First-principles data

According to LC-ωPBE-D3(BJ)/SMD//B3LYP-D4, the aqueous oxidation of the Si-Si bond of SiH(OH)-SiH2 in the ring SiH(OH)(SiH2)3 (a cluster model of amorphous silicon) by H2O2 (stepwise oxidation mechanism, 3 additional explicit waters, etchant concentration 1 mol/L) (remark: this method missed its lab check; the change with temperature is unreliable) has a log10 of the Eyring rate per bond in s⁻¹ (80 °C, 1 mol/L of etchant) of -2.8.